{"compound": "VGe2", "space_group": "Fddd", "method": "PBEsol", "density ρ [g/cm³]": 7.569, "mean nearest-neighbor separation [Å]": 2.555, "lattice constant a [Å]": 4.785, "cell length b [Å]": 8.375, "unit-cell edge length c [Å]": 8.592, "mean V-site bond distance (CN = 10) [Å]": 2.689}
{"compound": "ordered Ta0.5Nb0.5Si", "space_group": "R-3m", "method": "r2SCAN", "average DOS within approximately ±0.2 eV of the Fermi level [states/eV per atom]": 0.574, "⟨vF⟩ [10⁵ m/s]": 5.274}
{"compound": "V4Mo3", "space_group": "I4/mmm", "method": "PBEsol", "volume [A^3/atom]": 14}
{"compound": "Pb2NaLiCl6", "space_group": "R3", "system": "R3 atomic arrangement with 100% mixed pairs", "method": "PET-OMAD-S (machine-learned potential)", "volume [A^3/atom]": 26}